{"formula": "InTi2N3", "sg": "P-3m1, #164", "case": "neutral N vacancy defect (Vac_N) (next to 6 Ti), 24-site supercell, all Δμ = 0 relative to the elemental phases", "xc": "PET-OMat-S (machine-learned potential)", "ΔE_f [eV]": 4.01}
{"formula": "ZrHf", "sg": "P-6m2, #187", "case": "neutral Zr vacancy defect (Vac_Zr), in the hafnium-rich limit, using a cell of 36 atoms", "xc": "optB88-vdW", "remark": "doubtful: it includes the strain energy of another functional's geometry", "ΔE_f [eV]": 2.05}
{"formula": "TiHf4N5", "sg": "I4/mmm, #139", "case": "neutral interstitial O (O_i), 50-site supercell, all Δμ = 0 relative to the elemental phases", "xc": "DFT (LDA)", "remark": "doubtful: it includes the strain energy of another functional's geometry", "ΔE_f [eV]": -1.24}
{"formula": "ZrP2", "sg": "Pnma, #62", "case": "neutral Zr interstitial (Zr_i), in the phosphorus-rich limit, using a cell of 24 atoms", "xc": "MACE-MPA-0 (machine-learned potential)", "ΔE_f [eV]": 6.80}
{"formula": "AlInMgO4", "sg": "Imma, #74", "case": "neutral Mg vacancy defect (Vac_Mg), 28-site supercell, all Δμ = 0 relative to the elemental phases", "xc": "PBE+D3(BJ)", "remark": "doubtful: it includes the strain energy of another functional's geometry", "ΔE_f [eV]": 8.38}
{"formula": "galena (PbS)", "case": "neutral S-on-Pb antisite defect (S_Pb), in the lead-rich limit, using a cell of 32 atoms", "xc": "BLYP", "remark": "doubtful: it includes the strain energy of another functional's geometry", "ΔE_f [eV]": 3.95}
{"formula": "beta-AlCo", "case": "neutral Co vacancy defect (Vac_Co), in the cobalt-rich limit, using a cell of 32 atoms", "xc": "PET-OMat-S (machine-learned potential)", "ΔE_f [eV]": 1.39}
{"formula": "Zr2GeSiO8", "sg": "I-4, #82", "case": "neutral Ge-on-Zr antisite defect (Ge_Zr) (site 2 of 2), 24-site supercell, all Δμ = 0 relative to the elemental phases", "xc": "MS2", "remark": "doubtful: it includes the strain energy of another functional's geometry", "ΔE_f [eV]": 8.72}
{"formula": "C15 V2Ta", "case": "neutral vanadium vacancy defect (Va_V), in the vanadium-rich limit, using a cell of 24 atoms", "xc": "WC", "remark": "doubtful: it includes the strain energy of another functional's geometry", "ΔE_f [eV]": 2.98}
{"formula": "ZnCd3S4", "sg": "P-43m, #215", "case": "neutral Cd vacancy defect (Vac_Cd), 32-site supercell, all Δμ = 0 relative to the elemental phases", "xc": "DFT-r2SCAN", "ΔE_f [eV]": 4.49}
{"formula": "YSc2N3", "sg": "C2/m", "case": "neutral Sc vacancy (site 1 of 2), 24-atom cell, from the pure elements", "xc": "DFT-r2SCAN", "ΔE_f [eV]": 10.09}
{"formula": "MoWSe4", "sg": "P-3m1, #164", "case": "neutral Se-on-Mo antisite defect (Se_Mo), 36-site supercell, all Δμ = 0 relative to the elemental phases", "xc": "r2SCAN+D3(BJ)", "remark": "doubtful", "ΔE_f [eV]": 5.28}